{"compound": "H-terminated Si(100)-(2×1) (one H per dimer atom)", "system": "Zr atom (in Cl3Zr; bonded to 3 Cl, and to Si of the surface) of the adsorbed product of the step Si-H* + ZrCl4 → Si-ZrCl3* + HCl, at a coverage of 0.85/nm²", "method": "r2SCAN+rVV10", "remark": "the product may have lower forms", "bond length d(Zr-Cl) [angstrom]": 2.33, "Zr–Si(surf) bond length [angstrom]": 2.68, "vertical distance above the highest heavy atom of the adsorbate-free surface [angstrom]": 2.7}